Y2GaSi2 (Immm)
functional: PET-MAD-S 1.6 (machine-learned potential)
incompressibility: 70 GPa